DFT results

Q: What does r²SCAN give for Y₃C₂ (space group R3̄m)?
A: The electronic density of states near the Fermi level (within about 0.2 eV) is 0.265 states/eV per atom.

Q: What does r²SCAN give for ordered Zr₀.₅Ti₀.₅Co (space group Fm3̄m) (biaxially strained by -2.4% in the (111) plane)?
A: The a is 6.161 Å, the density ρ is 7.308 g/cm3, the average nearest-neighbor distance is 2.634 Å, the shortest center-to-vertex distance in the Zr coordination polyhedron is 2.650 Å, the first-shell Zr bond distance (max.) is 2.721 Å and the out-of-plane strain ε_⊥ for the (111) orientation is 2.325 %.

Q: What does r²SCAN give for KAgCl3 (space group R-3c) (-0.8% biaxial strain in the (0001) plane)?
A: The electronic density of states near the Fermi level (within about 0.2 eV) is 0.263 states/eV per atom, the E_strained − E_unstrained is 0.619 meV atom⁻¹ and the average in-plane stress (tensile positive) is -0.419 GPa.

Task: estimate the rev-vdW-DF2 result for Zr₂NbS₃Te₃ (space group P3m1).
Answer: V/N 24.6 Å3/atom